Calculated properties

## a free-standing (111) film of 5 cation layers cut from rhombohedral (R3) HfO2, indexed on a 5.1 × 5.1 × 5.1 Å cell, 1×2 cell, with 1 × (O²⁻ added on the positive face and O²⁻ taken off on the negative face) per 88 Å² cell, faces named by its polarization as cut
r2SCAN+rVV10 results
remark: not checked against measurements; the film left that phase as it relaxed, and what it became depends on the search; the k-mesh can miss a band edge
ionisation energy (polarization's positive face): 6.95 eV
ionisation energy (polarization's negative face): 6.93 eV
electron affinity (polarization's positive face): 2.50 eV
electron affinity (polarization's negative face): 2.48 eV
computed band gap (counting any surface states): 4.45 eV

## freestanding (101)-oriented Hf0.5Zr0.5O2 thin film 8 cation layers thick, cut from the ferroelectric orthorhombic Pca2_1 phase, polar axis c, Hf and Zr in alternate planes, with 1 × (O replaced by N on the positive face and O replaced by F on the negative face) per 37 Å² cell
one-shot HSE06 on r2SCAN+rVV10 orbitals and geometries results
remark: not checked against measurements; the k-mesh can miss a band edge
ionisation energy (polarization's positive face): 7.09 eV
ionisation energy (polarization's negative face): 7.72 eV
electron affinity (polarization's positive face): 2.20 eV
electron affinity (polarization's negative face): 2.83 eV
computed band gap (counting any surface states): 4.89 eV

## a free-standing (001) film of 6 cation layers cut from polar orthorhombic (Pca21) ZrO2, polar axis c, at -3% biaxial strain, with 1 × (OH⁻ added on the positive face and H⁺ added on the negative face) per 25 Å² cell
r2SCAN+rVV10 results
remark: not checked against measurements; sensitive to the arrangement of H; the k-mesh can miss a band edge
ionisation energy (polarization's positive face): 5.96 eV
ionisation energy (polarization's negative face): 6.70 eV
electron affinity (polarization's positive face): 2.91 eV
electron affinity (polarization's negative face): 3.65 eV
computed band gap (counting any surface states): 3.04 eV